Simulation summary

compound  case  functional  remark  harmonic vibrational wavenumber ν̃ [1/cm]
hydroxylated α-cristobalite SiO2(101) (single silanols, 4.9 OH/nm²)  band of the O-H stretch of weakly hydrogen-bonded OH bonded to Si (the 2nd highest in wavenumber of 3 such; one mode per cell) at the reacting site after the step Hf-O-H* + ZrCl4 → Hf-O-ZrCl3* + HCl (earlier: HfCl4 binds at O-H and loses Cl as HCl, then H2O replaces the grafted group's Cl with OH, releasing HCl (three times)), 1.6 nm² cell  rev-vdW-DF2  such values missed their lab check in r2SCAN+rVV10; the product may have lower forms  3549